Relaxed structures from a DFT study of C on Si's site at the C core of the basal 90° Shockley partial in SiC (P63mc)

They can include metastable forms and reference structures, such as a clean host or a free molecule. Learned potentials proposed many of the starting structures, and made any amorphous part.

The defect in the dipole's cell (C449Si447), relaxed in r2SCAN:
896
Lattice="19.5527 -20.1928 -1.5565 17.7566 20.1928 1.5522 0 0 12.3107" pbc="T T T"
C 8.889 -5.525 -0.066
C 17.58 -17.965 -0.013
Si 19.371 -17.342 -0.007
C 19.455 -15.449 -0.009
Si 15.938 -14.795 -0.011
Si 21.243 -14.824 -0.009
C 15.969 -12.904 -0.011
C 21.283 -12.921 -0.012
Si 14.204 -12.274 -0.012
Si 19.511 -12.288 -0.011
Si 24.853 -12.312 -0.018
C 14.202 -10.4 -0.014
C 19.519 -10.395 -0.011
C 24.865 -10.399 -0.013
Si 12.427 -9.788 -0.015
Si 17.741 -9.765 -0.012
Si 23.083 -9.756 -0.011
Si 28.433 -9.763 -0.014
C 12.408 -7.913 -0.022
C 17.718 -7.872 -0.012
C 23.075 -7.845 -0.009
C 28.443 -7.833 -0.008
Si 8.882 -7.362 -0.036
Si 14.168 -7.282 -0.015
Si 19.487 -7.24 -0.01
Si 24.857 -7.199 -0.008
Si 30.236 -7.207 -0.016
C 14.124 -5.406 -0.012
C 19.432 -5.35 -0.009
C 24.828 -5.286 -0.003
C 30.263 -5.289 -0.02
Si 10.605 -4.865 -0.03
Si 5.416 -4.802 -0.022
Si 15.867 -4.748 -0.009
Si 21.198 -4.706 -0.009
Si 32.085 -4.69 -0.011
Si 26.618 -4.619 0.031
C 10.453 -3.006 -0.042
C 5.497 -2.92 -0.018
C 15.758 -2.857 -0.002
C 21.08 -2.811 -0.012
C 32.167 -2.784 -0.016
Si 13.97 -2.253 -0.001
Si 3.8 -2.232 0.012
Si 19.258 -2.198 -0.007
Si 24.639 -2.116 0.012
Si 30.377 -2.108 -0.028
C 13.765 -0.367 0.024
C 19.049 -0.312 -0.004
C 36.015 -0.304 -0.005
C 26.563 -2.684 0.092
C 4.057 -0.341 0.075
Si 11.963 0.216 0.07
Si 5.932 0.25 0.128
Si 27.168 0.537 0.371
C 8.171 -2.958 1.207
Si 9.377 0.156 1.208
Si 8.052 -4.833 1.422
Si 25.076 0.534 1.404
C 8.964 2.071 1.411
C 20.233 -17.98 1.535
C 22.12 -15.466 1.532
C 16.806 -15.432 1.528
Si 23.92 -14.851 1.525
Si 18.584 -14.808 1.528
C 13.325 -12.882 1.527
C 18.622 -12.912 1.528
C 23.953 -12.94 1.524
Si 16.855 -12.281 1.527
Si 22.178 -12.296 1.527
C 11.548 -10.409 1.524
C 16.858 -10.397 1.526
C 22.19 -10.394 1.528
C 27.54 -10.411 1.524
Si 9.772 -9.806 1.523
Si 15.082 -9.775 1.525
Si 20.407 -9.762 1.528
Si 25.76 -9.756 1.526
C 9.764 -7.942 1.51
C 15.06 -7.892 1.523
C 20.389 -7.861 1.529
C 25.762 -7.833 1.53
Si 11.523 -7.314 1.517
Si 16.821 -7.256 1.527
Si 22.166 -7.226 1.529
Si 27.549 -7.189 1.535
C 6.276 -5.435 1.509
C 11.495 -5.445 1.512
C 16.767 -5.37 1.529
C 22.116 -5.33 1.531
C 27.557 -5.268 1.547
Si 13.229 -4.785 1.519
Si 18.521 -4.725 1.53
Si 23.89 -4.676 1.534
Si 29.386 -4.656 1.533
C 2.899 -2.868 1.541
C 13.121 -2.897 1.516
C 18.403 -2.832 1.532
C 23.772 -2.781 1.536
C 29.456 -2.759 1.534
Si 6.424 -2.343 1.484
Si 11.337 -2.308 1.497
Si 16.598 -2.216 1.537
Si 21.933 -2.175 1.532
Si 33.122 -2.174 1.528
C 21.688 -0.293 1.53
C 33.363 -0.281 1.501
Si 19.888 0.328 1.539
Si 35.165 0.336 1.525
Si 29.927 0.394 1.524
C 19.722 2.221 1.541
Si 10.746 2.743 1.515
Si 5.181 2.797 1.548
Si 16.15 2.82 1.546
Si 21.466 2.865 1.54
Si 31.858 2.894 1.544
C 10.685 4.65 1.532
C 5.248 4.697 1.539
C 16.065 4.711 1.543
C 21.394 4.75 1.545
C 31.92 4.78 1.543
Si 7.057 5.302 1.511
Si 12.466 5.31 1.54
Si 17.836 5.355 1.543
Si 28.425 5.458 1.548
C 7.078 7.226 1.529
C 12.442 7.223 1.542
C 17.797 7.251 1.543
C 23.118 7.284 1.547
C 28.425 7.323 1.542
Si 10.654 7.851 1.539
Si 16.012 7.869 1.543
Si 21.342 7.89 1.544
Si 26.65 7.917 1.547
C 10.658 9.77 1.543
C 16.008 9.764 1.544
C 21.331 9.769 1.542
C 26.643 9.778 1.537
Si 14.23 10.401 1.544
Si 19.56 10.398 1.544
Si 24.866 10.384 1.539
C 14.254 12.308 1.547
C 19.577 12.289 1.545
C 24.866 12.25 1.534
Si 16.044 12.93 1.547
Si 21.353 12.904 1.542
C 16.101 14.824 1.55
C 21.398 14.785 1.543
Si 17.899 15.451 1.55
Si 27.661 -2.093 1.608
C 11.133 -0.423 1.595
C 1.348 -0.316 1.553
C 16.381 -0.331 1.555
Si 3.154 0.304 1.57
Si 14.557 0.284 1.579
C 3.353 2.195 1.554
C 14.378 2.176 1.55
C 30.083 2.288 1.558
C 24.909 2.386 1.551
Si 26.661 2.991 1.602
C 26.663 4.847 1.573
Si 23.145 5.405 1.551
C 18.014 17.347 1.556
Si 16.263 17.994 1.553
C 28.156 -0.239 1.737
C 6.746 -0.511 1.76
C 8.267 -0.528 2.493
Si 8.818 -2.351 2.862
Si 8.88 -7.327 3.037
C 8.876 -5.46 3.004
Si 10.616 -4.822 3.044
C 5.537 -2.934 3.049
Si 24.679 -2.12 3.044
C 24.406 -0.237 3.001
C 30.821 -0.249 3.015
Si 22.55 0.36 3.049
Si 7.941 2.71 2.974
C 7.955 4.635 3.028
C 17.576 -17.964 3.067
Si 19.368 -17.341 3.071
C 19.453 -15.448 3.069
Si 15.949 -14.781 3.067
Si 21.241 -14.823 3.068
C 15.975 -12.896 3.067
C 21.282 -12.92 3.066
Si 14.206 -12.275 3.067
Si 19.51 -12.288 3.067
Si 24.855 -12.313 3.06
C 14.204 -10.402 3.065
C 19.519 -10.395 3.067
C 24.867 -10.4 3.065
Si 12.429 -9.79 3.06
Si 17.74 -9.766 3.066
Si 23.084 -9.757 3.066
Si 28.433 -9.762 3.066
C 12.413 -7.919 3.052
C 17.717 -7.873 3.066
C 23.075 -7.845 3.068
C 28.443 -7.832 3.075
Si 14.168 -7.281 3.058
Si 19.486 -7.241 3.067
Si 24.858 -7.2 3.069
Si 30.236 -7.207 3.076
C 14.124 -5.403 3.056
C 19.43 -5.352 3.069
C 24.83 -5.289 3.069
C 30.265 -5.29 3.085
Si 5.425 -4.81 3.058
Si 15.865 -4.745 3.065
Si 21.195 -4.708 3.069
Si 32.091 -4.698 3.075
Si 26.621 -4.621 3.076
C 10.575 -2.931 3.053
C 15.749 -2.852 3.068
C 21.073 -2.816 3.07
C 32.187 -2.802 3.08
C 26.57 -2.688 3.079
Si 3.811 -2.247 3.07
Si 13.951 -2.249 3.07
Si 19.255 -2.199 3.072
Si 30.415 -2.112 3.071
C 13.685 -0.368 3.135
C 3.977 -0.349 3.111
C 19.039 -0.315 3.071
C 36.005 -0.302 3.076
Si 5.766 0.241 3.15
Si 0.508 0.321 3.095
Si 17.239 0.311 3.083
Si 32.565 0.36 3.053
C 6.067 2.131 3.071
C 11.657 2.116 3.087
C 17.066 2.204 3.082
C 22.351 2.247 3.081
C 32.711 2.255 3.077
C 27.526 2.377 3.149
Si 2.488 2.831 3.096
Si 13.448 2.78 3.09
Si 18.822 2.843 3.079
Si 24.068 2.93 3.101
Si 34.486 2.871 3.078
Si 29.276 2.999 3.093
C 13.375 4.678 3.082
C 18.739 4.73 3.081
C 24.029 4.802 3.1
C 29.299 4.851 3.083
Si 9.758 5.274 3.067
Si 15.155 5.334 3.083
Si 20.499 5.375 3.082
Si 25.781 5.445 3.107
Si 31.069 5.437 3.082
C 9.758 7.204 3.076
C 15.121 7.238 3.082
C 20.463 7.264 3.082
C 25.769 7.312 3.09
Si 7.978 7.86 3.071
Si 13.332 7.858 3.082
Si 18.683 7.879 3.082
Si 23.993 7.905 3.086
Si 29.309 7.92 3.081
C 13.332 9.766 3.084
C 18.674 9.766 3.082
C 23.984 9.772 3.079
Si 11.554 10.417 3.082
Si 16.9 10.399 3.083
Si 22.215 10.396 3.081
C 11.57 12.342 3.086
C 16.923 12.298 3.085
C 22.225 12.279 3.08
Si 18.704 12.92 3.084
Si 24 12.882 3.071
Si 13.369 12.95 3.085
C 18.761 14.81 3.087
C 13.416 14.851 3.086
Si 20.547 15.431 3.084
Si 15.227 15.467 3.088
C 15.334 17.366 3.09
Si 18.92 17.98 3.096
Si 11.807 0.217 3.187
Si 27.875 0.564 3.444
Si 8.336 0.21 4.302
Si 8.023 -4.864 4.548
C 8.066 -3.006 4.475
Si 29.971 0.54 4.473
C 8.794 2.078 4.508
C 20.233 -17.979 4.609
Si 22.039 -17.361 4.614
C 22.12 -15.465 4.606
C 16.804 -15.434 4.607
Si 23.92 -14.851 4.6
Si 18.583 -14.809 4.608
C 13.321 -12.888 4.606
C 18.622 -12.913 4.606
C 23.954 -12.94 4.6
Si 16.855 -12.28 4.607
Si 22.178 -12.296 4.604
C 11.548 -10.406 4.6
C 16.857 -10.396 4.606
C 22.19 -10.395 4.605
C 27.539 -10.413 4.602
Si 9.771 -9.803 4.596
Si 15.082 -9.773 4.603
Si 20.408 -9.761 4.606
Si 25.761 -9.755 4.604
C 9.762 -7.937 4.579
C 15.057 -7.889 4.6
C 20.391 -7.859 4.606
C 25.761 -7.831 4.608
Si 11.525 -7.319 4.584
Si 16.819 -7.255 4.604
Si 22.168 -7.223 4.607
Si 27.545 -7.18 4.614
C 6.261 -5.459 4.594
C 11.504 -5.456 4.575
C 16.765 -5.369 4.605
C 22.122 -5.325 4.608
C 27.535 -5.244 4.626
Si 13.243 -4.797 4.599
Si 18.519 -4.726 4.607
Si 23.901 -4.669 4.607
Si 29.34 -4.605 4.61
C 2.913 -2.864 4.617
C 13.175 -2.917 4.608
C 18.4 -2.833 4.609
C 23.805 -2.766 4.599
C 29.339 -2.631 4.606
Si 11.41 -2.361 4.621
Si 6.388 -2.296 4.603
Si 16.597 -2.218 4.611
Si 21.944 -2.173 4.602
Si 33.134 -2.175 4.61
C 1.366 -0.317 4.643
C 16.396 -0.332 4.621
C 21.688 -0.293 4.579
C 33.364 -0.282 4.608
Si 14.586 0.284 4.637
Si 19.885 0.327 4.601
Si 35.163 0.337 4.619
Si 25.116 0.387 4.6
C 3.369 2.188 4.637
C 14.393 2.177 4.623
C 19.716 2.22 4.616
C 24.956 2.285 4.632
C 30.14 2.391 4.622
Si 10.68 2.681 4.601
Si 5.203 2.781 4.632
Si 16.157 2.823 4.621
Si 21.459 2.865 4.617
Si 31.891 2.937 4.618
C 10.654 4.616 4.613
C 5.256 4.686 4.619
C 16.07 4.713 4.62
C 21.391 4.751 4.621
C 26.661 4.834 4.649
C 31.94 4.809 4.619
Si 7.064 5.29 4.591
Si 12.451 5.293 4.618
Si 17.838 5.356 4.62
Si 23.139 5.417 4.627
Si 28.425 5.448 4.631
C 7.081 7.218 4.607
C 12.435 7.213 4.619
C 17.799 7.252 4.621
C 23.114 7.292 4.624
C 28.425 7.317 4.622
Si 10.652 7.852 4.616
Si 16.013 7.87 4.62
Si 21.339 7.892 4.621
Si 26.65 7.916 4.626
C 10.658 9.771 4.62
C 16.008 9.765 4.621
C 21.329 9.77 4.619
C 26.643 9.776 4.615
Si 14.231 10.404 4.622
Si 19.559 10.399 4.621
Si 24.869 10.389 4.615
C 14.254 12.311 4.624
C 19.576 12.289 4.622
C 24.869 12.261 4.609
Si 16.044 12.931 4.624
Si 21.353 12.903 4.619
C 16.101 14.825 4.626
C 21.401 14.784 4.619
Si 17.899 15.452 4.627
C 18.013 17.35 4.634
Si 16.26 17.995 4.631
Si 27.379 -2.064 4.674
C 6.592 -0.402 4.693
Si 3.184 0.296 4.669
Si 26.667 2.973 4.676
C 11.017 -0.534 4.838
C 26.892 -0.232 4.799
C 9.477 -0.557 5.52
Si 8.977 -2.388 5.968
C 17.58 -17.965 6.142
Si 19.371 -17.342 6.148
C 19.455 -15.449 6.146
Si 15.938 -14.795 6.145
Si 21.243 -14.824 6.146
C 15.969 -12.904 6.144
C 21.283 -12.921 6.144
Si 14.204 -12.274 6.143
Si 19.511 -12.288 6.144
Si 24.854 -12.313 6.138
C 14.202 -10.4 6.141
C 19.519 -10.395 6.144
C 24.866 -10.4 6.143
Si 12.427 -9.788 6.139
Si 17.74 -9.764 6.144
Si 23.084 -9.757 6.144
Si 28.433 -9.763 6.141
C 12.408 -7.915 6.133
C 17.717 -7.871 6.143
C 23.075 -7.845 6.146
C 28.443 -7.833 6.147
Si 8.881 -7.349 6.118
Si 14.167 -7.282 6.14
Si 19.486 -7.24 6.145
Si 24.857 -7.199 6.147
Si 30.236 -7.207 6.139
C 8.888 -5.5 6.089
C 14.125 -5.405 6.142
C 19.431 -5.35 6.146
C 30.263 -5.289 6.135
Si 10.643 -4.887 6.131
Si 5.416 -4.811 6.133
Si 15.869 -4.748 6.146
Si 21.197 -4.706 6.146
Si 32.085 -4.69 6.145
C 10.653 -3.058 6.14
C 5.506 -2.925 6.138
C 21.078 -2.811 6.144
C 32.167 -2.784 6.14
Si 19.255 -2.198 6.148
Si 30.378 -2.108 6.127
C 24.23 -0.261 6.103
C 30.644 -0.216 6.08
Si 22.485 0.351 6.129
Si 32.499 0.371 6.125
C 11.685 2.119 6.145
Si 7.952 2.719 6.097
C 7.959 4.64 6.13
Si 9.759 5.278 6.148
Si 7.978 7.858 6.15
C 24.828 -5.286 6.152
Si 26.618 -4.619 6.187
C 15.767 -2.857 6.154
C 26.562 -2.684 6.247
Si 13.983 -2.255 6.155
Si 3.805 -2.238 6.168
Si 24.638 -2.116 6.167
C 13.777 -0.368 6.181
C 4.06 -0.346 6.23
C 19.048 -0.313 6.152
C 36.017 -0.304 6.151
Si 11.985 0.228 6.227
Si 0.505 0.321 6.169
Si 17.232 0.309 6.165
C 6.1 2.139 6.188
C 17.063 2.202 6.163
C 22.343 2.246 6.151
C 32.699 2.257 6.156
C 27.513 2.354 6.227
Si 13.461 2.792 6.154
Si 18.821 2.84 6.159
Si 24.063 2.934 6.154
Si 29.267 2.947 6.176
Si 34.482 2.868 6.159
C 13.38 4.686 6.157
C 18.738 4.728 6.16
C 24.026 4.803 6.159
C 29.292 4.821 6.168
Si 15.158 5.337 6.157
Si 20.499 5.373 6.16
Si 25.781 5.444 6.181
Si 31.062 5.426 6.16
C 9.759 7.207 6.154
C 15.123 7.239 6.159
C 20.463 7.263 6.16
C 25.769 7.311 6.167
Si 13.334 7.858 6.157
Si 18.683 7.879 6.16
Si 23.993 7.905 6.162
Si 29.309 7.923 6.158
C 13.334 9.764 6.159
C 18.674 9.766 6.16
C 23.984 9.773 6.156
Si 11.556 10.412 6.16
Si 16.9 10.399 6.161
Si 22.212 10.392 6.158
C 11.576 12.331 6.164
C 16.923 12.298 6.162
C 22.22 12.272 6.157
Si 13.372 12.948 6.165
Si 18.705 12.92 6.161
Si 23.993 12.869 6.151
C 13.422 14.847 6.168
C 18.762 14.811 6.164
Si 20.551 15.432 6.162
Si 15.231 15.466 6.167
C 15.343 17.364 6.171
Si 18.929 17.98 6.173
Si 5.935 0.242 6.283
Si 27.168 0.537 6.527
Si 9.401 0.196 7.365
C 8.083 -3.028 7.541
Si 8.032 -4.876 7.615
Si 25.076 0.534 7.559
C 8.966 2.086 7.576
C 20.233 -17.98 7.69
C 22.12 -15.466 7.686
C 16.806 -15.432 7.683
Si 23.92 -14.852 7.68
Si 18.584 -14.808 7.683
C 13.324 -12.881 7.683
C 18.622 -12.912 7.683
C 23.953 -12.94 7.679
Si 16.855 -12.281 7.682
Si 22.178 -12.296 7.682
C 11.547 -10.407 7.68
C 16.858 -10.397 7.681
C 22.19 -10.395 7.683
C 27.54 -10.411 7.68
Si 9.77 -9.803 7.679
Si 15.082 -9.775 7.681
Si 20.407 -9.762 7.683
Si 25.761 -9.756 7.682
C 9.761 -7.936 7.667
C 15.059 -7.892 7.679
C 20.389 -7.861 7.684
C 25.762 -7.833 7.685
Si 11.527 -7.324 7.678
Si 16.82 -7.256 7.683
Si 22.165 -7.226 7.685
Si 27.549 -7.189 7.691
C 6.261 -5.455 7.671
C 11.507 -5.465 7.679
C 16.766 -5.37 7.686
C 22.115 -5.33 7.686
C 27.557 -5.268 7.702
Si 13.238 -4.787 7.681
Si 18.521 -4.726 7.686
Si 23.889 -4.676 7.689
Si 29.386 -4.656 7.688
C 2.914 -2.87 7.706
C 13.163 -2.898 7.693
C 18.402 -2.833 7.69
C 23.771 -2.781 7.691
C 29.456 -2.759 7.689
Si 6.389 -2.357 7.688
Si 11.394 -2.314 7.673
Si 16.597 -2.218 7.698
Si 21.932 -2.175 7.687
Si 33.123 -2.174 7.683
C 11.15 -0.427 7.746
C 1.351 -0.318 7.709
C 16.382 -0.333 7.715
C 21.687 -0.293 7.685
C 33.364 -0.281 7.657
Si 3.157 0.3 7.727
Si 14.559 0.281 7.74
Si 19.887 0.328 7.695
Si 35.165 0.336 7.68
Si 29.927 0.394 7.68
C 3.356 2.192 7.71
C 14.377 2.174 7.707
C 19.721 2.22 7.697
C 30.083 2.288 7.714
C 24.909 2.387 7.707
Si 10.749 2.75 7.676
Si 5.184 2.794 7.705
Si 16.149 2.819 7.702
Si 21.466 2.865 7.695
Si 31.858 2.894 7.699
C 5.25 4.694 7.695
C 10.687 4.654 7.69
C 16.065 4.71 7.698
C 21.394 4.75 7.7
C 26.664 4.847 7.729
C 31.92 4.78 7.698
Si 7.059 5.297 7.672
Si 12.468 5.312 7.696
Si 17.836 5.355 7.698
Si 23.145 5.405 7.706
Si 28.425 5.459 7.703
C 7.079 7.223 7.687
C 12.443 7.223 7.697
C 17.797 7.25 7.699
C 23.118 7.284 7.702
C 28.425 7.325 7.697
Si 10.654 7.851 7.695
Si 16.012 7.869 7.699
Si 21.341 7.889 7.699
Si 26.65 7.918 7.702
C 10.658 9.77 7.699
C 16.008 9.764 7.7
C 21.33 9.767 7.697
C 26.644 9.78 7.692
Si 14.231 10.401 7.7
Si 19.56 10.397 7.699
Si 24.867 10.386 7.694
C 14.255 12.308 7.703
C 19.576 12.288 7.7
C 24.866 12.253 7.689
Si 16.045 12.93 7.702
Si 21.351 12.9 7.697
C 16.103 14.824 7.705
C 21.397 14.782 7.698
Si 17.902 15.45 7.705
C 18.022 17.347 7.713
Si 16.268 17.994 7.709
Si 27.661 -2.093 7.763
Si 26.661 2.992 7.757
C 6.751 -0.523 7.919
C 28.156 -0.239 7.892
C 8.28 -0.534 8.642
Si 8.825 -2.355 9.101
Si 7.947 2.69 9.143
C 17.575 -17.964 9.222
Si 19.367 -17.341 9.226
C 19.452 -15.448 9.223
Si 15.949 -14.781 9.223
Si 21.241 -14.823 9.223
C 15.976 -12.896 9.222
C 21.281 -12.92 9.221
Si 14.207 -12.276 9.223
Si 19.51 -12.288 9.222
Si 24.855 -12.314 9.215
C 14.204 -10.403 9.221
C 19.519 -10.395 9.222
C 24.867 -10.401 9.22
Si 12.429 -9.792 9.219
Si 17.74 -9.766 9.222
Si 23.084 -9.757 9.222
Si 28.433 -9.762 9.221
C 12.414 -7.922 9.215
C 17.717 -7.873 9.222
C 23.075 -7.845 9.223
C 28.443 -7.832 9.23
Si 8.88 -7.33 9.204
Si 14.169 -7.283 9.217
Si 19.486 -7.241 9.223
Si 24.858 -7.2 9.224
Si 30.236 -7.207 9.232
C 8.875 -5.464 9.184
C 14.126 -5.405 9.219
C 19.43 -5.352 9.225
C 24.83 -5.289 9.225
C 30.265 -5.29 9.24
Si 5.427 -4.815 9.225
Si 10.618 -4.831 9.198
Si 15.866 -4.746 9.226
Si 21.195 -4.708 9.225
Si 32.091 -4.697 9.23
Si 26.621 -4.621 9.231
C 10.582 -2.942 9.198
C 15.753 -2.854 9.237
C 21.074 -2.816 9.226
C 32.187 -2.802 9.234
C 26.57 -2.688 9.234
Si 13.957 -2.252 9.247
Si 19.256 -2.199 9.229
Si 24.679 -2.12 9.199
Si 30.415 -2.112 9.226
C 19.039 -0.315 9.228
C 36.005 -0.302 9.232
C 24.406 -0.237 9.156
C 30.821 -0.249 9.17
Si 17.239 0.31 9.241
Si 22.55 0.36 9.204
Si 32.565 0.36 9.208
C 6.071 2.126 9.229
C 11.656 2.107 9.249
C 17.067 2.203 9.237
C 22.352 2.247 9.236
C 32.711 2.255 9.232
Si 13.448 2.776 9.248
Si 18.822 2.843 9.234
Si 34.486 2.871 9.232
Si 29.276 2.999 9.248
C 7.958 4.622 9.192
C 13.374 4.676 9.237
C 18.739 4.73 9.236
C 29.299 4.852 9.238
Si 9.758 5.271 9.225
Si 15.154 5.332 9.238
Si 20.499 5.374 9.238
Si 31.069 5.437 9.237
C 9.758 7.202 9.233
C 15.121 7.237 9.238
C 20.463 7.264 9.238
C 25.769 7.313 9.245
Si 7.979 7.859 9.228
Si 13.332 7.858 9.238
Si 18.683 7.879 9.237
Si 23.993 7.906 9.241
Si 29.309 7.921 9.237
C 13.333 9.765 9.239
C 18.674 9.766 9.238
C 23.984 9.772 9.235
Si 11.554 10.417 9.238
Si 16.9 10.399 9.239
Si 22.212 10.392 9.236
C 11.571 12.342 9.241
C 16.923 12.298 9.241
C 22.219 12.272 9.235
Si 18.705 12.919 9.24
Si 23.992 12.87 9.228
Si 13.369 12.95 9.24
C 18.763 14.809 9.244
C 13.416 14.851 9.241
Si 20.551 15.429 9.242
Si 15.228 15.467 9.243
C 15.336 17.366 9.244
C 5.553 -2.939 9.256
Si 3.82 -2.249 9.25
C 3.979 -0.351 9.269
C 13.682 -0.371 9.3
Si 5.769 0.237 9.307
Si 11.796 0.203 9.348
Si 0.508 0.321 9.25
C 27.526 2.377 9.304
Si 2.488 2.83 9.25
Si 24.068 2.93 9.256
C 24.029 4.802 9.256
Si 25.781 5.446 9.262
Si 18.929 17.979 9.255
Si 27.875 0.564 9.599
Si 8.335 0.154 10.478
Si 29.971 0.54 10.628
C 9.764 -7.945 10.737
Si 11.523 -7.316 10.746
C 11.497 -5.448 10.74
Si 8.045 -4.838 10.74
C 21.688 -0.293 10.735
C 8.806 2.031 10.683
Si 7.064 5.287 10.748
C 20.231 -17.978 10.764
Si 22.038 -17.359 10.768
C 22.119 -15.464 10.761
C 16.804 -15.434 10.762
Si 23.919 -14.85 10.755
Si 18.583 -14.81 10.763
C 13.321 -12.889 10.762
C 18.622 -12.913 10.762
C 23.953 -12.939 10.754
Si 16.856 -12.281 10.762
Si 22.178 -12.295 10.759
C 11.549 -10.409 10.757
C 16.858 -10.397 10.761
C 22.19 -10.394 10.76
C 27.539 -10.412 10.756
Si 9.772 -9.808 10.752
Si 15.082 -9.774 10.759
Si 20.408 -9.761 10.761
Si 25.761 -9.755 10.759
C 15.059 -7.89 10.757
C 20.391 -7.86 10.762
C 25.761 -7.831 10.764
Si 16.821 -7.256 10.76
Si 22.168 -7.223 10.762
Si 27.545 -7.18 10.769
C 6.277 -5.446 10.757
C 16.766 -5.371 10.763
C 22.122 -5.325 10.763
C 27.535 -5.244 10.781
Si 13.238 -4.8 10.759
Si 18.521 -4.726 10.764
Si 23.901 -4.669 10.762
Si 29.34 -4.605 10.765
C 2.904 -2.863 10.778
C 8.179 -2.946 10.825
C 13.145 -2.922 10.78
C 18.402 -2.833 10.768
C 23.806 -2.766 10.754
C 29.339 -2.631 10.761
Si 11.369 -2.378 10.782
Si 6.437 -2.291 10.81
Si 16.6 -2.217 10.772
Si 21.945 -2.173 10.758
Si 33.133 -2.175 10.765
Si 27.379 -2.064 10.829
C 1.365 -0.317 10.798
C 16.395 -0.331 10.779
C 33.364 -0.282 10.763
Si 3.184 0.298 10.825
Si 14.584 0.285 10.797
Si 19.887 0.328 10.757
Si 35.162 0.337 10.773
Si 25.116 0.387 10.755
C 3.368 2.189 10.792
C 14.395 2.177 10.779
C 19.717 2.22 10.772
C 24.956 2.285 10.788
C 30.14 2.391 10.777
Si 10.682 2.672 10.763
Si 5.202 2.781 10.786
Si 16.158 2.823 10.776
Si 21.459 2.865 10.772
Si 31.891 2.937 10.773
Si 26.667 2.973 10.831
C 10.653 4.609 10.769
C 5.255 4.686 10.774
C 16.07 4.713 10.776
C 21.391 4.751 10.776
C 26.661 4.834 10.804
C 31.94 4.809 10.774
Si 12.45 5.29 10.773
Si 17.838 5.356 10.775
Si 23.139 5.417 10.782
Si 28.425 5.448 10.786
C 7.081 7.217 10.762
C 12.435 7.211 10.774
C 17.799 7.252 10.776
C 23.114 7.292 10.779
C 28.425 7.317 10.778
Si 10.652 7.851 10.772
Si 16.013 7.869 10.776
Si 21.339 7.892 10.777
Si 26.65 7.915 10.781
C 10.658 9.77 10.775
C 16.008 9.765 10.777
C 21.329 9.77 10.776
C 26.643 9.776 10.77
Si 14.231 10.403 10.777
Si 19.559 10.399 10.777
Si 24.869 10.388 10.772
C 14.254 12.311 10.779
C 19.577 12.289 10.778
C 24.868 12.259 10.767
Si 16.044 12.931 10.779
Si 21.353 12.902 10.776
C 16.101 14.825 10.781
C 21.402 14.784 10.779
Si 17.899 15.452 10.782
C 18.013 17.35 10.789
Si 16.261 17.995 10.786
C 6.583 -0.4 10.85
C 10.969 -0.57 11.013
C 26.892 -0.232 10.954
C 9.398 -0.731 11.724
C 9.023 -2.417 12.088
C 30.644 -0.216 12.235
C 24.23 -0.261 12.259
Si 0.503 0.323 12.324
Si 17.234 0.311 12.32
Si 22.486 0.351 12.284
Si 32.499 0.371 12.28
C 6.096 2.143 12.343
C 11.688 2.112 12.299
C 17.065 2.203 12.318
C 22.343 2.246 12.307
C 32.699 2.257 12.311
Si 7.952 2.708 12.254
Si 13.461 2.789 12.31
Si 18.822 2.841 12.314
Si 24.063 2.934 12.31
Si 29.267 2.947 12.331
Si 34.482 2.868 12.314
C 7.959 4.635 12.284
C 13.379 4.684 12.312
C 18.739 4.729 12.315
C 24.026 4.803 12.314
C 29.292 4.82 12.324
Si 9.758 5.275 12.303
Si 15.157 5.336 12.313
Si 20.499 5.374 12.316
Si 25.781 5.443 12.336
Si 31.062 5.425 12.315
C 9.759 7.205 12.309
C 15.123 7.238 12.314
C 20.463 7.263 12.316
C 25.769 7.311 12.322
Si 7.978 7.859 12.304
Si 13.333 7.856 12.312
Si 18.683 7.879 12.316
Si 23.993 7.904 12.318
Si 29.309 7.921 12.314
C 13.334 9.763 12.314
C 18.674 9.766 12.316
C 23.984 9.771 12.312
Si 11.556 10.412 12.315
Si 16.9 10.399 12.316
Si 22.214 10.395 12.314
C 11.576 12.331 12.319
C 16.922 12.298 12.318
C 22.225 12.277 12.313
Si 13.372 12.948 12.32
Si 18.705 12.92 12.317
Si 24 12.877 12.309
C 13.421 14.847 12.323
C 18.761 14.811 12.32
Si 20.548 15.433 12.319
Si 15.23 15.466 12.322
C 15.341 17.364 12.325
Si 18.924 17.981 12.33
C 27.513 2.354 12.383
